Calculated properties

Formula	Space group	Method	Enthalpy of formation [eV per atom]
Hf4CN3	P4/mmm	GGA-PBEsol	-1.69